First-principles data

Formula  Space group  Case  Method  Remark  Result  experiment
V8Si8As7Te  P4mm  -  revTPSS  -  atomic volume 14.3 Å3/atom  -
LiMg4CoF12  P21/m  -  r2SCAN meta-GGA  -  bulk elastic modulus 96 GPa  -
GdPd₆Sn  Fm-3m, cubic  -  r2SCAN meta-GGA  -  atomic volume 16.7 Å3/atom  -
HfSn₃F₁₂  P-1, triclinic  -  r2SCAN meta-GGA  -  net magnetic moment μ 0.00 μB per atom  -
ScFe₂Ge  I4/mmm, tetragonal  -  r2SCAN meta-GGA  -  bulk elastic modulus 105 GPa  -
Ca₂CuMoO₆  P-1, triclinic  -  r2SCAN+U  -  net magnetic moment μ 0.00 μB per atom  -
RuTa₄Te₄  Ibam, orthorhombic  -  r2SCAN meta-GGA  the magnetic order is undecided  net magnetic moment μ 0.04 μB per atom  -
Cs3RbPtTe  P21/m  -  r2SCAN+rVV10  -  mass density 5.23 g/cm3; cohesion energy 2.63 eV per atom  -
MgScZr₃N₅  Cmmm, orthorhombic  -  r2SCAN meta-GGA  -  atomic volume 11.7 Å3/atom  -
(103) TiTaFe₄Al₂ surface  P4/mmm, tetragonal  -  r2SCAN meta-GGA  -  surface energy γ 2.53 J m-2  -
Cu₂Ga₂Te₃S  C2, monoclinic  -  DD-r2SCANH with spin-orbit coupling  -  calculated bandgap energy 1.27 eV  -
Nb₉B₂N₈  P-6m2, hexagonal  -  r2SCAN meta-GGA  -  shear modulus G 220 GPa; Young's modulus (Y) 538 GPa  -
rhombohedral BaTiO₃  R3m, rhombohedral  -  HSE06 hybrid DFT  -  calculated minimum direct band gap 4.33 eV; calculated fundamental gap including spin–orbit effects 3.95 eV  BaTiO3 (P4mm): smallest direct gap = 3.05 eV (298 K, optical absorption); BaTiO3 (tetragonal, P4mm): band gap = 3.2 eV (approximate)
SrHg4O5  I4/m  -  r2SCAN meta-GGA  -  bulk elastic modulus 99 GPa  -
Ca2CuAsTe  P63/mmc  neutral Te vacancy  r2SCAN+rVV10  -  vacancy-induced Δμ_tot 0.00 Bohr magnetons  -
YInSe₃  Cmc2₁, orthorhombic  -  r2SCAN+rVV10  -  E_form -1.41 eV per atom  -
Nb₂MoO₈  P1, triclinic  -  HSE06 hybrid DFT  -  calculated minimum direct band gap 3.81 eV  -
Ti₉O₂N₈  R-3m, rhombohedral  -  DFT (PBEsol)  -  atomic volume 9.9 Å3/atom  -
(001) KHf₄Nb₂N₉ surface  C2, monoclinic  -  r2SCAN meta-GGA  -  surface energy γ 0.30 J m-2  -
AgTaMoS₄  Pmma, orthorhombic  -  HSE06 hybrid DFT  -  calculated minimum direct band gap 1.45 eV  -
Ba₄Sc₆O₁₃  Iba2, orthorhombic  -  r2SCAN meta-GGA  -  E_form -3.49 eV per atom  -
Li₂PbW₃O₁₂  C2/c, monoclinic  -  r2SCAN+U  -  calculated bandgap energy 2.70 eV  -
(121) BaCaGeO₄ surface  Pnma, orthorhombic  -  r2SCAN+rVV10  perhaps lowered by a distortion  surface energy γ 1.01 J m-2  -
BaSr₃Bi₂O  I4mm, tetragonal  -  HSE06 hybrid DFT  -  calculated bandgap energy 1.25 eV  -